DD-PBE0 on HSE06 geometries gives Tc on a lattice site in C (space group #227) (charge 0, spin 1/2, about D2d symmetry, nucleus: C with 3 C at 1.50 to 1.51 Å and 1 Tc at 1.83 Å, 1.83 Å from the atom with the most spin, mean of 4 alike) a ¹³C isotropic hyperfine parameter a_iso of -14.1 MHz, a ¹³C anisotropic hyperfine parameter b (A∥ = a + 2b) of 0.72 MHz and a Voronoi atomic spin population ρ of 0.012 electrons. HSE06 hybrid DFT predicts that the complex formed by a C-on-Si antisite defect and an O atom occupying a C lattice site in 4H-SiC (4H polytype, charge +1, spin 1/2, on the hexagonal site of C and the quasi-cubic site of Si, about Cs symmetry, nucleus: C with 4 Si at 1.88 to 1.90 Å, 4.42 Å from the atom with the most spin) has a ¹³C isotropic hyperfine parameter a_iso of 17.5 MHz, a ¹³C anisotropic hyperfine parameter b (A∥ = a + 2b) of 1.73 MHz, a Voronoi atomic spin population ρ of 0.017 electrons, a PAW-sphere s spin population of the atom of 0.003 electrons and a p-orbital spin population in the atom's PAW sphere of 0.009 electrons.